Calculated properties

With HSE06, we obtain for cubic antiperovskite Na3OI a theoretical E_g^dir of 3.443 eV.
Calculations on ordered K1.5Na0.5Te [P-4m2] with HSE06 yield a theoretical E_g^dir of 2.859 eV.
Calculations on Pb5SnS2Te4 [Pm] (-1.2% biaxial strain in the (100) plane) with r²SCAN yield a theoretical E_g^dir of 0.695 eV.
Calculations on AgNCO [Cmcm] (+0.8% biaxial strain in the (010) plane) with EV93 yield a theoretical E_g^dir of 2.544 eV.